First-principles data

Task: estimate the r²SCAN result for interstitial H near the interface of Al2O3 on Si(001) (0.5 Å into the amorphous Al2O3 from interface 1, the upper (001) face of Si against Al2O3, bonded to 1 O at charge +1, bonded to 1 Al at charge -1) (remark: one site in one model; a metastable level in HSE06; its rebonding leaves an atom further out short of a bond; the same calculation in HSE06 missed its lab check).
Answer: 0/-1 CTL with respect to the VBM of Si 0.71 eV